First-principles data

Hf2ZrTiS2Se6 (Cm) / r2SCAN+D3(BJ) / calculated VBM–CBM gap 0.2 eV
CaBe$_2$CS (#156), +3.6% (0001) biaxial strain, out-of-plane dimension fixed / GGA-PBE / average nearest-neighbour interatomic distance 2.067 angstrom / min. Ca–1NN distance 2.527 angstrom / longest Ca bond length in the first coordination shell 3.004 angstrom
Co2NF (P-4m2), at 5 GPa / SCAN / calculated VBM–CBM gap 0.0 eV
NaPt$_2$S$_3$ (#166) / GGA-PBEsol / calculated E$_g$^dir 1.013 eV